{"compound": "first intermediate of Si–O bond scission in SiF3-OSi(OH)2F (SiO2 cluster model) by HF in water", "system": "3 further explicit waters, etchant at 1 mol/L, associative path; at this point: adduct", "method": "B3LYP-D4/C-PCM", "Si–O distance to the leaving group [Å]": 1.651}
{"compound": "0°-aligned WS2 bilayer undergoing interlayer slip from AbA-BcB to AbA-CaC stacking", "system": "under +4% biaxial strain, stacking listed bottom to top, anions in uppercase", "method": "r²SCAN+rVV10", "remark": "not checked against measurements", "in-plane lattice constant held at that of the equally strained single layer [Å]": 3.300, "shift in the vacuum electrostatic potential step, Δ(V_above − V_below) [mV]": 130.8, "out-of-plane 2D switchable polarisation (magnitude of ΔP_z/2) [pC/m]": 0.579, "interlayer binding energy per unit area [meV Å⁻²]": 20.50, "energy barrier to lateral sliding of the layers [meV per unit cell]": 16.09, "energy barrier per unit area for interlayer sliding [meV Å⁻²]": 1.706}
{"compound": "underdense amorphous InGaZnO4 of density 4.75 g/cm³", "system": "O atom (bonded to 2 In and 1 Ga at 1.86 to 2.21 Å), quenched, defect-free, sample ID 8", "method": "LAK on r²SCAN geometries", "remark": "such values missed their lab check; a learned potential made the glass", "¹⁷O C_Q [MHz]": 4.67}
{"compound": "otherwise bare NiSi(010) slab (Pnma, with b the smallest lattice parameter) carrying 7.1 Br adatoms per nm²", "system": "removal of one surface atom as Ni(g), surface unit cell of 1.13 nm²", "method": "RPBE//r²SCAN+rVV10", "remark": "not checked against measurements; a rebuilt layer, which a real surface needn't reach; an upper bound; the starting surface has a lower form", "energy of removal at the most favourable site found, using surface ligands where any are needed [eV]": 4.86}
{"compound": "gas-phase reaction TiCl3(Me-amd) → TiCl2(Me-amd) + Cl", "system": "Me-amd: N,N'-dimethylacetamidinato", "method": "CCSD(T)//PBE0-D3(BJ)", "bond dissociation enthalpy at 298 K [kJ mol⁻¹]": 327.4}
{"compound": "wurtzite Al0.75Sc0.25N with 4.17% Mg on the cation sublattice and 4.17% O on the anion sublattice", "system": "no applied stress, one SQS realization with cell contents Al34Sc12Mg2N46O2", "method": "r²SCAN+rVV10", "longitudinal wave velocity along the c axis at constant electric displacement [km s⁻¹]": 9.26}
{"compound": "a-Si3N4 surface bearing 4.3 NH2 groups and 4.3 NH groups per nm²", "system": "full inhibitor layer of hexafluoroacetylacetone (enol) (bound by Hhfac + NH2* → C5HO2F6* + NH3), lateral cell area 1.16 nm², 1.7 molecules per square nanometre", "method": "ωB97M-V//r²SCAN+rVV10", "remark": "r2SCAN+rVV10 missed its lab check on layers' densities and losses; one patch of a glass that a learned potential made; the slab has a lower form", "layer-averaged reaction energy per molecule [eV]": -0.83, "ΔE_rxn for re-adsorbing the most weakly bound molecule [eV]": -0.86}
{"compound": "formation of MoN* and Br* from MoNBr* on the Mo/N-terminated β-Mo2N(001) slab", "method": "rev-vdW-DF2", "remark": "this method missed its lab check; the saddle has no imaginary mode on a rigid slab", "activation barrier relative to the adsorbed reactant [eV]": 0.65}
{"compound": "gas-phase reaction SnMe3I → SnMe2I + Me", "method": "PBE0-D3(BJ)", "r(Sn-C), leaving ligand, reactant geometry [Å]": 2.138, "total Wiberg-Mayer bond order to the leaving ligand": 0.88, "relaxed force constant of the breaking bond [N/m]": 217, "q_Bader(leaving ligand) in the reactant [e]": -0.35, "electronic dissociation energy to unrelaxed fragments [kJ mol⁻¹]": 322}
{"compound": "dissociative attachment of a free electron to TaF(OH) (gas phase, products Ta(OH)⁻ and F)", "method": "ωB97M-V//ωB97X-D3(BJ)", "remark": "not checked against measurements; a ground state's spin is unsure", "thermochemical onset at 0 K [eV]": 6.10}
{"compound": "gaseous WS3", "system": "name: tungsten trisulfide", "method": "ωB97M-V without VV10//ωB97X-D3(BJ)", "remark": "not checked against measurements", "mean static electronic polarisability [Å³]": 15.9}
{"compound": "Hacac adsorbed on Al/Co-terminated CoAl(110)", "system": "Hacac: acetylacetone (enol)", "method": "optB88-vdW//rev-vdW-DF2", "remark": "the same calculation in rev-vdW-DF2 missed its lab check on binding energies", "harmonic Gibbs free energy of adsorption at 10 Pa and 200 °C [eV]": 0.03, "harmonic Gibbs free energy of adsorption at 10 Pa and 300 °C [eV]": 0.35, "harmonic Gibbs free energy of adsorption at 10 Pa and 400 °C [eV]": 0.67}